BeSnAsP in No. 24, O substitutional on P (O_P), optimal growth conditions for forming the defect by r2SCAN with HSE06 band edges (remark: further charges may be stable) -> defect formation energy with EF halfway between the VBM and CBM 3.06 eV